DFT results

At the SevenNet-0 (machine-learned potential) level, ordered Ta0.5Nb0.5W in Pmmm (+1.5% biaxial strain in the (001) plane) shows a cell volume per atom of 17 Å3/atom.
According to SevenNet-0 (machine-learned potential), Sn2Sc2O7 in C2/m has a bulk elastic modulus of 111 GPa.
According to HSE06, CdSnMg2Se4 in C2/m (+0.75% biaxial strain in the (010) plane) has a lattice parameter a of 13.49 Å, a b-axis lattice constant of 3.982 Å, a c-axis length of 6.959 Å, a density ρ of 5.371 g/cm3, a nearest-neighbor distance averaged over all atoms of 2.790 Å and a distance from selenium to the closest atom in its first coordination shell of 2.743 Å.
According to LDA, WHf3Si2C6 in P3m1 (remark: doubtful: it includes the strain energy of another functional's geometry) has a formation energy of 0.1 eV per atom.
According to LAK, chalcopyrite magnesium silicon nitride in I-42d (+2.4% biaxial strain in the (001) plane) has a conduction-band effective mass of 0.44 m₀.
At the PBE0 level, MoMgCa2O6 in P-1 (on the lattice of Sr2MgMoO6) shows an optical absorption threshold at 10 per micron of 4.821 eV, a 589 nm reflectivity of 12.81 %, a RI at 589 nm of 2.115, a k at 589 nm of 0.000, a RI at 193 nm of 1.522 and a k at 193 nm of 1.014.
At the HSE12s level, AlNiCoSi2 in Cm shows a calculated energy gap of 0.0 eV.
According to r2SCAN, Cs2PoI6 in Fm-3m (+4.5% biaxial strain in the (110) plane) has an orientationally averaged electronic relative permittivity εr,∞ of 4.089 and a directionally averaged long-wavelength refractive index of 2.022.
At the r2SCAN level, hexagonal close-packed ruthenium metal (remark: without LO-TO splitting) shows a top zone-centre optical mode of 260 cm^-1.
At the HSE06+D3 level, SiH3Br in Cmc21 shows a wavenumber of the lowest-lying optical phonon at the Brillouin zone centre (negative if imaginary) of 35.27 cm^-1.
According to MACE-MPA-0 (machine-learned potential), HfZrVS6 in R3 (remark: doubtful: it includes the strain energy of another functional's geometry) has a formation energy of -1.2 eV per atom.
At the optB88-vdW level, GeSb4STe6 in P-3m1 (remark: doubtful: the gap is so narrow that the bands may be inverted) shows a conduction-band effective mass of 0.11 m₀.